Calculated properties

CrFeO3 [R3c] was studied in PBE+U, where its maximum atomic magnetic moment μ_max equals 3.79 Bohr magnetons, its saturation magnetization equals 0.00 T and its energetic preference for ferromagnetism over the lowest-lying alternative ordering equals -148 meV per magnetic atom.
Within r²SCAN+rVV10, NiCsO2 [Ima2] is found to have a maximum atomic magnetic moment μ_max of 1.61 Bohr magnetons, a saturation magnetization of 0.00 T and an energetic preference for ferromagnetism over the lowest-lying alternative ordering of -335.3 meV per magnetic atom.